Simulation summary

formula, symmetry, method, remark, formation enthalpy [eV/atom], experimental value
InScO3, R32, DFT-PBEsol, doubtful: it includes the strain energy of another functional's geometry, -2.59, -
cubic ZrNbCl6, "Fm-3m, cubic", SCAN, doubtful: it includes the strain energy of another functional's geometry, -1.53, -
cubic YTiO3, "Pm-3m, cubic", DFT-PBEsol, -, -3.11, -
trigonal ScBN2, "P3m1, trigonal", SevenNet-l3i5 (machine-learned potential), -, -0.81, -
orthorhombic Pd2NiGa, "Pmm2, orthorhombic", DFT-PBE, -, -0.28, -
rhombohedral Cu3PO4F3, "R3, rhombohedral", vdW-DF-cx, -, -1.39, -
hexagonal Pt2NiCu, "P-6m2, hexagonal", DFT-PBE, -, -0.06, -
rhombohedral Pb2Au3Sb3O8, "R32, rhombohedral", DFT-PBE, doubtful, -0.55, -
hexagonal WMoN2, "P63/mmc, hexagonal", DFT-r2SCAN, -, -0.35, -
Sr2ZrPbO6, I4/m, SCAN, doubtful: it includes the strain energy of another functional's geometry, -2.81, -
orthorhombic Mg15Eu4Cu4Al, "Cmmm, orthorhombic", PBE+U, -, -0.06, -
tetragonal NdNi2Bi2, "P4/nmm, tetragonal", DFT-PBE, -, -0.33, -
PbB2SnO6, R-3, PW91, doubtful: it includes the strain energy of another functional's geometry, -2.00, -
orthorhombic AgCu3Co2Sn2, "Amm2, orthorhombic", MACE-MPA-0 (machine-learned potential), -, 0.12, -
tetragonal perovskite SrZrO3, -, WC, doubtful: it includes the strain energy of another functional's geometry, -3.37, SrZrO3 (Pnma): formation enthalpy = -1767.3 kJ/mol (298 K)
K10N3Cl, P-6m2, PW91, -, -0.01, -
Pb6HgZnSe8, P2/m, SevenNet-l3i5 (machine-learned potential), -, -0.48, -
rhombohedral GaAlO3, "R-3, rhombohedral", DFT-PBE, -, -2.37, -
cubic MnPd2Li, "Fm-3m, cubic", DFT-PBEsol, -, -0.28, -
orthorhombic InGa2As3, "C222, orthorhombic", DFT-PBE, -, -0.30, -
trigonal Ge2Sn9C, "P3m1, trigonal", PET-MAD-S 1.6 (machine-learned potential), -, 0.43, -
orthorhombic HfVO4, "Cmmm, orthorhombic", DFT-PBE, -, -2.87, -
trigonal YScN2, "P3m1, trigonal", vdW-DF2, doubtful: it includes the strain energy of another functional's geometry, -2.07, -
orthorhombic MnGe3Te4, "Cmmm, orthorhombic", DFT-PBE, -, -0.07, -
ZrMoN2, R-3m, DFT-PBE, doubtful: it includes the strain energy of another functional's geometry, -0.93, -
monoclinic InGa2AlO6, "Cm, monoclinic", DFT-PBE, -, -2.12, -
tetragonal Cs2Sn2Cl3Br3, "P-4m2, tetragonal", PET-OMat-S (machine-learned potential), -, -1.49, -
monoclinic BaSr7Zn4S12, "Pm, monoclinic", DFT (LDA), doubtful: it includes the strain energy of another functional's geometry, -1.80, -
monoclinic HfPtSe4, "C2/m, monoclinic", r2SCAN+rVV10, -, -0.91, -
L10 CoPt, "P4/mmm, tetragonal", DFT-PBEsol, -, -0.07, -
orthorhombic Hg2MgSeTe2, "Imm2, orthorhombic", PET-OMat-S (machine-learned potential), -, -0.45, -
tetragonal BaCu2PCl, "I4mm, tetragonal", PET-OMat-S+D3(BJ) (machine-learned potential), -, -0.84, -